Computed values

Task: estimate the DFT-r2SCAN result for He(i) in MgSnN2 (magnesium tin nitride) (P41212, No. 92) (remark: in a cell of 16 atoms).
Answer: E_b of one added He atom -1.14 eV and partial atomic volume of a single added He atom 3.2 Å^3

Task: estimate the DFT-r2SCAN result for Ta5N6 (P6322, No. 182).
Answer: orientationally averaged coefficient of linear thermal expansion α_L at 300 K from fully quasiharmonic r²SCAN calculations 5.7 ppm/°C and fraction of the positive contribution to thermal expansion canceled by modes with negative Grüneisen parameters at 300 K (r2SCAN) 0.00 %

Task: estimate the DFT-r2SCAN result for Ca3Lu2Ge3O12 garnet.
Answer: mass density 5.68 g/cc, decomposition energy ΔE_d (compound minus competing phases) -37 meV/atom and cohesive energy per atom 5.95 eV atom⁻¹

Q: What does r2SCANh give for La3Bi2Ga3O12 (Ia-3d)?
A: The E_f is -2.51 eV atom⁻¹.

Task: estimate the DFT-r2SCAN result for A15 Mo3Ge (Pm-3n).
Answer: computed band-gap energy 0.00 eV
As measured, it has a band gap of 0 eV (A15, a metal, no gap).

Task: estimate the r2SCAN+rVV10 result for La2Se3 (Pnma).
Answer: E_f -2.36 eV atom⁻¹
When La2Se3 (cubic, I-43d) is measured, the formation enthalpy is -1.934 eV/atom (298 K).

Task: estimate the DFT-r2SCAN result for Mg5TeSe3S(32-2) surface (P1, No. 1).
Answer: E_surf 0.52 J m-2

Task: estimate the r2SCAN+rVV10 result for Mg2SnI6 (R3m, No. 160).
Answer: rigidity modulus 9 GPa and elastic modulus (E) 23 GPa

Q: What does DFT-r2SCAN give for CuZnAl2GeAs3Se2 (C222, No. 21)?
A: The mass density is 4.77 g/cc and the cohesive energy per atom is 3.51 eV atom⁻¹.

Task: estimate the DFT-r2SCAN result for Cu15O8(0001) surface (R-3m, No. 166).
Answer: work function Φ 5.23 eV

Q: What does DFT-r2SCAN give for Ta4Ni48Ge12C (P4mm, No. 99) (no spin)?
A: The mass density is 10.05 g/cc, the cohesive energy per atom is 4.99 eV atom⁻¹ and the electronic density of states at the Fermi level N(E_F) is 0.57 per eV per atom.

Task: estimate the r2SCAN+rVV10 result for BiRhSe (P213).
Answer: atomic volume 21.0 Å^3/atom

Q: What does DFT-r2SCAN give for Lu2SnS4 (P41212, No. 92)?
A: The atomic volume is 26.0 Å^3/atom.

Q: What does DFT-r2SCAN give for RbLa5O5Te3 (P4/nmm, No. 129)?
A: The net magnetic moment μ is 0.00 μ_B/atom.

Q: What does DD-r2SCANH with spin-orbit coupling give for RbCuHfS3 (Cmcm, No. 63)?
A: The E_g^dir − E_g (DD-r2SCANH) is 0.00 eV.

Task: estimate the r2SCAN+rVV10 result for Cs3In4B4N4 (P-6m2, No. 187).
Answer: bulk elastic modulus 38 GPa

Task: estimate the DFT-r2SCAN result for Y3GeTe2 (I4/mmm, No. 139).
Answer: E_f -1.45 eV atom⁻¹

Task: estimate the r2SCAN+U result for Sm2LuMnO6 (P21/c, No. 14).
Answer: mass density 7.99 g/cc and decomposition energy ΔE_d (compound minus competing phases) 49 meV/atom

Task: estimate the a learned potential, on a structure that the potential relaxed and DFT didn't result for Pt3ZnGa2Si2 (R-3m, No. 166).
Answer: volume after relaxation with a machine-learning interatomic potential instead of DFT 15.86 Å^3/atom, E_f (MLIP energy and geometry, not DFT-relaxed) -0.528 eV atom⁻¹ and MLIP energy above competing phases (MLIP-relaxed structure, no DFT relaxation) 64 meV/atom

Task: estimate the DFT-r2SCAN result for LiSn4Se8(211) surface (F-43m, No. 216).
Answer: E_surf 0.23 J m-2

Task: estimate the r2SCAN+rVV10 result for Y2MgNSe2F (P21/m).
Answer: net magnetic moment μ 0.00 μ_B/atom

Task: estimate the DFT-r2SCAN result for Zr4Ge3Si5(102) surface (Amm2, No. 38).
Answer: E_surf 1.51 J m-2

Task: estimate the DFT-HSE06 result for MgZn4O5 (P21, No. 4).
Answer: computed band-gap energy 3.09 eV
In experiments on Zn0.8Mg0.2O (alloy, wurtzite, P63mc), the optical gap is 3.75 eV (film, 300 K, nominal composition, Mg fraction 0.1725 by EDX, Tauc plot of absorption).

Q: What does DFT-r2SCAN give for the (10-11) surface of CeIn(BO3)2 (R-3)?
A: The E_surf is 1.19 J m-2.

Q: What does DFT-r2SCAN give for Ag6Ta5TeF36 (Pm, No. 6)?
A: The mass density is 5.57 g/cc, the decomposition energy ΔE_d (compound minus competing phases) is 13 meV/atom and the cohesive energy per atom is 4.65 eV atom⁻¹.

Task: estimate the r2SCAN+rVV10 result for CsSc12In11Ta4Se36 (P-1, No. 2).
Answer: atomic volume 29.0 Å^3/atom

Task: estimate the DFT-r2SCAN result for LiAlSi2As4 (Pc).
Answer: mass density 3.72 g/cc, decomposition energy ΔE_d (compound minus competing phases) 19 meV/atom and cohesive energy per atom 3.61 eV atom⁻¹

Task: estimate the PBEsol ΔSCF result for CaSiN2 (P212121).
Answer: Stokes shift ΔS for Ce³⁺ ions 0.26 eV

Q: What does r2SCAN+U give for CdCrO4 (cadmium chromate) (Pmn21, No. 31)?
A: The net magnetic moment μ is 0.00 μ_B/atom.

Task: estimate the r2SCAN+rVV10 result for NaMo2(PO4)3 (R-3c).
Answer: maximum on-site magnetic moment 1.04 μB and magnetization 0.00 T

Q: What does r2SCAN+rVV10 give for Hg2Cd3Se3S2 (C222, No. 21)?
A: The net magnetic moment μ is 0.00 μ_B/atom.

Task: estimate the r2SCAN+rVV10 result for Cs2Co3Sb3 (P63/mcm, No. 193).
Answer: mass density 5.11 g/cc, decomposition energy ΔE_d (compound minus competing phases) 402 meV/atom, cohesive energy per atom 3.05 eV atom⁻¹ and electronic density of states at the Fermi level N(E_F) 0.29 per eV per atom